First-principles data

compound, space group, case, functional, remark, result
CuZn3Ga, Cmcm, -, vdW-DF-C09, -, DOS within ~0.2 eV of E_F 0.205 states/eV per atom
WNbS2Te2, -, "Se-on-S substitution (Se_S) (next to 2 Nb and 1 W) in a sheet, 1 out of 12", DFT (PBEsol), "doubtful: the cells may differ in a second way, such as a distortion that only some of them made, so their differences needn't come from the stated change", work function Φ 4.94 eV
cubic AlPtHfLi, "F-43m, No. 216", "neutral Li vacancy defect (Vac_Li), 32-atom cell, μ_i = μ_i(pure element)", PET-MAD-S 1.6 (machine-learned potential), -, formation enthalpy -0.05 eV
tetragonal Ga2ZnY, "P4/mmm, No. 123", "Ca-on-Y substitution (Ca_Y), 1 out of 8", r2SCAN+SOC, -, DOS within ~0.4 eV of E_F 0.336 states/eV per atom
trigonal Al2NiTi, "P3m1, No. 156", "neutral Al on the Ti site (Al_Ti), 36-atom cell, μ_i = μ_i(pure element)", r2SCAN meta-GGA, -, formation enthalpy -0.51 eV
tetragonal GaInAsSb, "P4mm, No. 99", "(110) surface plane, 10.8 Å thin film", r2SCAN meta-GGA, -, surface formation energy 0.19 J m⁻²
tetragonal Sn2GaAg, "P4/mmm, No. 123", "Ge-on-Sn substitution (Ge_Sn), with 25% germanium", r2SCAN meta-GGA, -, a 3.190 Å; lattice parameter c 8.387 Å; mean dopant–neighbour distance over the 12 closest atoms 3.075 Å; atomic volume change ΔΩ/Ω_0 -4.646 %
PuSb, Fm-3m, "(001) surface, 9.2 Å film", SevenNet-l3i5 (machine-learned potential), -, surface formation energy 0.38 J m⁻²